First-principles data

| Compound | Symmetry | Theory | Result |
|---|---|---|---|
| TaMnP | P-62m | r²SCAN | unscreened plasma energy of free electrons 2.56 eV; least unscreened plasma energy over polarisations 2.26 eV; lowest plasmon 22.40 eV; sunlight absorbed by an opaque piece 42 %; daylight through a 10 nm film 19 %; width of hyperbolic range 0.00 eV |
| Sn$_{3}$Pt$_{4}$Sr$_{2}$Si | P-4m2, #115 | r²SCAN | unscreened plasma energy of free electrons 4.75 eV; least unscreened plasma energy over polarisations 2.86 eV; lowest plasmon 12.22 eV; plasmonic quality −ε1/ε2 at 633 nm 0.76; sunlight absorbed by an opaque piece 35 %; daylight through a 10 nm film 38 % |
| Mg3NiPt2 | Cmmm | r²SCAN | unscreened plasma energy of free electrons 6.33 eV; least unscreened plasma energy over polarisations 5.80 eV; lowest plasmon 15.50 eV; plasmonic quality −ε1/ε2 at 633 nm 0.52; sunlight absorbed by an opaque piece 32 %; daylight through a 10 nm film 26 % |
| AuMg$_{11}$Ba | C2/m, #12 | r²SCAN | unscreened plasma energy of free electrons 4.19 eV; least unscreened plasma energy over polarisations 3.83 eV; lowest plasmon 10.04 eV; plasmonic quality −ε1/ε2 at 633 nm 1.3; sunlight absorbed by an opaque piece 21 %; daylight through a 10 nm film 25 % |